{"compound": "tetragonal ZnGa2GeP4", "space_group": "I-4", "method": "r²SCAN", "volume [Å³ per atom]": 20.1}
{"compound": "orthorhombic Cs2NaInSb2", "space_group": "Ibam", "method": "r2SCAN+rVV10", "volume [Å³ per atom]": 38.5}
{"compound": "trigonal Cs2Sc(HPO3)2F", "space_group": "P-3m1", "method": "r²SCAN", "volume [Å³ per atom]": 17.4}
{"compound": "hexagonal Fe7Ga3As", "space_group": "P6_3/mmc", "method": "r²SCAN", "volume [Å³ per atom]": 13.0}
{"compound": "Sc2WO6", "space_group": "Pbcn", "method": "r2SCANh", "volume [Å³ per atom]": 11.5}
{"compound": "cubic PtAsP", "space_group": "P2_13", "method": "r²SCAN", "volume [Å³ per atom]": 16.8}
{"compound": "Bi2(CO3)3", "space_group": "R3m", "method": "r2SCAN+rVV10", "volume [Å³ per atom]": 11.5}
{"compound": "rhombohedral Li3Ag3PbBr8", "space_group": "R-3m", "method": "r2SCAN+rVV10", "volume [Å³ per atom]": 24.4}
{"compound": "Si5C6", "space_group": "R-3c", "method": "HSE06", "volume [Å³ per atom]": 10.2}
{"compound": "trigonal Ra6BaPt2Te2", "space_group": "P-3m1", "system": "spin-paired calculation", "method": "r2SCAN+rVV10", "volume [Å³ per atom]": 49.5}
{"compound": "monoclinic CdTe3", "space_group": "C2/c", "method": "r2SCAN+rVV10", "volume [Å³ per atom]": 34.3}
{"compound": "orthorhombic Zn4SeS3", "space_group": "Amm2", "method": "r²SCAN", "volume [Å³ per atom]": 21.4}